SnSi4Ge5 (Cm) by PBE → calculated maximum gap around the Fermi energy 0.263 eV, calculated energy separation between the highest filled and lowest empty states 0.263 eV